First-principles data

r²SCAN run on Cu2RuO5 in P2/m finished: enthalpy of formation = -0.8 eV/atom
r2SCAN+rVV10 run on Ag3ScZrTe5 (silver scandium zirconium telluride) in C2/m, monoclinic finished: enthalpy of formation = -0.7 eV/atom
r²SCAN run on SrO2 (strontium oxide) in Cmmm, orthorhombic finished: enthalpy of formation = -2.0 eV/atom; vs lab value: SrO2 (I4/mmm): formation enthalpy = -156.4 kcal/mol (single crystal, 298 K)
r2SCAN+rVV10 run on CuFe2GeC2O4F12 in Pmna, orthorhombic finished: enthalpy of formation = -2.2 eV/atom
r²SCAN run on Ba-W-Cu compound BaWCu2 in P-3m1, trigonal finished: enthalpy of formation = 0.0 eV/atom
r²SCAN run on Sc16RuGa6Al8Si in Fm-3m, cubic finished: enthalpy of formation = -0.5 eV/atom
r²SCAN run on BeMoO3 (beryllium molybdenum oxide) in P21, monoclinic finished: enthalpy of formation = -2.4 eV/atom
optB86b-vdW run on TlAuSe in Pnma finished: enthalpy of formation = -0.2 eV/atom
r²SCAN run on Li-Y compound LiY in Cmcm, orthorhombic finished: enthalpy of formation = 0.0 eV/atom
r²SCAN run on YNiRuIrPdZn in Pm, monoclinic finished: enthalpy of formation = -0.3 eV/atom
r²SCAN run on Mn3Al2B (manganese aluminum boride) in P4132, cubic finished: enthalpy of formation = -0.2 eV/atom
r²SCAN run on ZnAlN (zinc aluminum nitride) in P63/mmc, hexagonal finished: enthalpy of formation = -0.8 eV/atom